Crystal	Case	Theory	Remark	Result
the gas-phase dissociation BOI → BO + I	-	ωB97M-V//ωB97X-D3(BJ)	not checked against measurements	BDE(0 K) 3.63 eV
gaseous Fe(PF3)3	name: tris(trifluorophosphine)iron	ωB97M-V//ωB97X-D3(BJ)	not checked against measurements	vertical IP 8.23 eV; ionization energy (adiabatic) 6.83 eV; EA_v 1.53 eV
monoclinic gallium sesquioxide	W on the Ga site (W_Ga), charge state +3, at the Ga site coordinated by 6 O at 1.94–2.07 Å	DFT (r2SCAN)	such values missed their lab check	initial-state O 1s core-level binding energy shift relative to pristine bulk for an atom 1.9 Å from the defect center (3rd highest value among 3 inequivalent site types at that distance) 1.83 eV; initial-state ΔEB(O 1s) w.r.t. perfect crystal (one atom at r = 1.9 Å from defect center, 2nd highest value of 3 site types at this r) 2.36 eV; initial-state O 1s core-level binding energy shift relative to pristine bulk, averaged over 2 atoms at 1.9 Å from the defect center (highest value among 3 inequivalent site types at that distance) 2.70 eV; initial-state contribution to the O 1s XPS binding-energy shift from the pristine crystal, averaged over 2 atoms 2.0 Å from the defect centre 1.74 eV; defect-induced change in the 1s binding energy of one oxygen atom 3.4 Å from the center of the defect (initial-state model, relative to the perfect crystal) 1.14 eV
F atom transfer from adsorbed AlHF₂ to the Al-terminated RuAl(100) surface, leaving AlHF*	-	rev-vdW-DF2	this method puts whole depositions too far uphill	reaction energy with each species adsorbed separately 0.50 eV
Ruddlesden-Popper Sr₄Ti₃O₁₀ in which La occupies 1 of the Sr sites and Al occupies 1 of the Ti sites in each 2-formula-unit cell	lowest arrangement found, stress-free, space group C2, the ideal Ruddlesden-Popper cell's axes a ≤ b	DFT (PBEsol)	not checked against measurements; its symmetry isn't settled; includes local shifts around the defects	average polar shift of Ti in the a direction 0.000 Å; average b-axis polar displacement of titanium atoms 0.000 Å; average c-axis polar displacement of titanium atoms 0.004 Å
the gas-phase dissociation SO2F2 → SO2F + F	-	ωB97M-V//ωB97X-D3(BJ)	not checked against measurements	BDE(0 K) 4.52 eV
amorphous mixed oxide of indium, gallium and zinc in the atomic proportions 3:2:1	O atom (bonded to 2 Ga; 2.93 Å from the defect) at an O vacancy holding one H (charge -1; as H on metal; the missing O was bonded to 2 In, 1 Ga and 1 Zn; nearest metals Ga at 2.1 Å, In at 2.1 Å, Zn at 2.4 Å, In at 2.5 Å and In at 3.6 Å)	DFT (r2SCAN)	such values missed their lab check; a learned potential made the glass; metals trap two of the electrons, and in HSE06 such forms are almost never as stable as charge +1; includes a lasting rearrangement of the glass	oxygen-17 quadrupolar coupling C_Q 4.53 MHz; electric field gradient asymmetry parameter 0.58
rebonded SB steps on clean Si(001)-(2×1)	reaction AsH2C(CH3)3(g) → AsHC(CH3)3* + H* (dissociative adsorption) at two neighbouring rebonded atoms at a step's foot (bare Si and bare Si), in-plane supercell area 4.73 nm²	transition-state theory on rev-vdW-DF2//r2SCAN+rVV10	r2SCAN+rVV10 missed its lab check on barriers; other bonds change too; the steps were kept buckled, though a level form with spins is lower in some methods	log10 of the rate coefficient in s⁻¹ for crossing the barrier out of the adsorbed state at 400 °C 11.7; log10 of the rate coefficient in s⁻¹ for crossing the barrier out of the adsorbed state at 600 °C 11.9; log10 of the rate coefficient in s⁻¹ for crossing the barrier out of the adsorbed state at 800 °C 12.1; log10 of the rate coefficient in s⁻¹ for crossing the barrier out of the adsorbed state at 1000 °C 12.2